amorphous HfO₂ with 6.7 OH/nm², reaction O-H* + HfCp(OMe)3 → O-Hf(C5H5)(OMe)2* + MeOH (HfCp(OMe)3 = (cyclopentadienyl)trimethoxohafnium) at a full inhibitor layer of acetic acid (bound by AcOH + OH* → C2H3O2* + H2O; 6.7 per nm²), less one molecule per cell,, 1.19 nm² cell by rev-vdW-DF2//r²SCAN+rVV10 (remark: not checked against measurements; a spectator ligand has slipped on or left its metal; one patch of a glass that a learned potential made; other bonds change too) -> ΔE_rxn (separated reactants → adsorbed products) -0.09 eV
amorphous SiO₂ with 4.1 OH/nm², dicarbonyl(methylcyclopentadienyl)(nitrosyl)molybdenum adsorbed on a full inhibitor layer of acetic acid (bound by AcOH + OH* → C2H3O2* + H2O; 3.4 per nm²), less one molecule per cell,, 1.45 nm² cell, gas at 10 Pa by transition-state theory on ωB97M-V//r²SCAN+rVV10 (remark: not checked against measurements; one patch of a glass that a learned potential made; the slab has a lower form; with estimated vibrations) -> lg θ_eq for molecular adsorption at 250 °C, with no reactions considered -6.5
pristine TiN(100), reaction [C5H9O2]* + Mo(CO)6 → [C5H9O2]Mo(CO)5* + CO at a full inhibitor layer of pivalic acid (bound by tBuCOOH → C5H9O2* + ½ H2; 3.9 per nm²), 1.78 nm² cell by r²SCAN+rVV10 (remark: not checked against measurements; from a constrained structure, not a true saddle; its electronic state is in doubt; the reference layer relaxed to a lower form) -> surface reaction barrier starting from the adsorbed state 5.44 eV
bare (111) face of copper, HfCl4 adsorbed on a full inhibitor layer of p-toluidine (bound by toluidine → C7H8N* + ½ H2; 4.0 per nm²), less one molecule per cell,, 1.48 nm² cell by transition-state theory on rev-vdW-DF2//r²SCAN+rVV10 (remark: not checked against measurements; it binds more strongly between the inhibitors; with estimated vibrations) -> base-10 logarithm of the rate constant for desorption of the intact molecule in s⁻¹ at 150 °C 12.6
bare Ru(0001), tricarbonyl(trimethylenemethane)ruthenium adsorbed on a full inhibitor layer of benzenethiol (bound by PhSH → C6H5S* + ½ H2; 1.9 per nm²), less one molecule per cell,, 1.57 nm² cell by transition-state theory on rev-vdW-DF2//r²SCAN+rVV10 (remark: not checked against measurements; with estimated vibrations) -> Arrhenius activation energy for molecular desorption (250 °C) 3.16 eV, base-10 logarithm of the rate constant for desorption of the intact molecule in s⁻¹ at 150 °C -19.5, base-10 logarithm of the rate constant for desorption of the intact molecule in s⁻¹ at 250 °C -12.3, base-10 logarithm of the rate constant for desorption of the intact molecule in s⁻¹ at 350 °C -7.4
amorphous Al₂O₃ with 7.2 OH/nm², reaction O-[C6H12BO2]* + MoCl5 → O-MoCl4* + [C6H12BO2]Cl at a full inhibitor layer of pinacolborane (bound by HBpin + H* → BC6H12O2* + H2; 2.7 per nm²), less one molecule per cell,, 1.11 nm² cell, gas at 10 Pa by transition-state theory on HSE06-D3(BJ)//r²SCAN+rVV10 (remark: not checked against measurements; an unconfirmed saddle; one patch of a glass that a learned potential made; the slab has a lower form; with estimated vibrations) -> log10(r_net / s⁻¹) per site at 250 °C, competing reactions neglected 2.5, log10(r_net / s⁻¹) per site at 400 °C, competing reactions neglected 1.7, log10(r_net / s⁻¹) per site at 550 °C, competing reactions neglected 1.2
bare (110) face of tungsten, reaction C5H14NSi* → CH2* + C4H12NSi* at a full inhibitor layer of (dimethylamino)trimethylsilane (bound by SiMe3(NMe2) → SiC5H14N* + ½ H2; 2.0 per nm²), 1.48 nm² cell by rev-vdW-DF2//r²SCAN+rVV10 (remark: r2SCAN+rVV10 missed its lab check on layers' densities and losses; the products may lie far above their lowest places) -> reaction energy before product desorption -0.24 eV
bare (110) face of molybdenum, reaction MoCl5 → MoCl4* + Cl* at a full inhibitor layer of phenylphosphonic acid (bound by PhPO3H2 → PC6H6O3* + ½ H2; 2.0 per nm²), 1.54 nm² cell, gas at 10 Pa by transition-state theory on r²SCAN+rVV10 (remark: not checked against measurements; each molecule is taken to wait as the bound ion; from a constrained structure, not a true saddle; the adsorbed precursor is ionized, so this holds only at about one per cell; the inhibitors move aside, over an unknown barrier; with estimated vibrations) -> activation energy for reaction out of the adsorbed state from the Arrhenius equation at 400 °C 1.33 eV, log10 of the pre-exponential factor for the reaction from the adsorbed state in s⁻¹ at 400 °C 12.0, log10 of the rate constant from the adsorbed state in s⁻¹ at 400 °C 2.1